When the ligand transfer F* + TiCl4 → Cl* + TiFCl3, which hands Cl to a top Zr atom (originally bonded to 5 F and 3 O; already with 1 Cl in place of as many F) on fluorine-terminated m-ZrO₂(1̄11) with a F surface density of 18.0 nm⁻² (lateral cell area of 1.33 nm²) is calculated with r2SCAN+rVV10 (remark: this method missed its lab check on barriers; the saddle may be that of another motion; the starting surface has a lower form; the surface is metastable, as it has a lower form), the energy barrier from the adsorbed state is 0.23 eV, the transition state energy with respect to the separated reactants is -0.26 eV and the ETS − E_intermediate for the reverse step is 0.15 eV.
When the ligand transfer F* + SnCl2 → Cl* + SnFCl, which hands Cl to a top Li atom (originally bonded to 5 F) on LiF (100) surface (lateral cell area of 1.18 nm²) is calculated with rev-vdW-DF2//r2SCAN+rVV10 (remark: r2SCAN+rVV10 missed its lab check on barriers; no saddle was found; the product has a lower form), the energy barrier from the adsorbed state is 2.88 eV.